* CdNY2 (Cmcm): DFT-r2SCAN intrinsic (phonon-limited) resistivity along the easy transport direction at 300 K 22.62 micro-ohm cm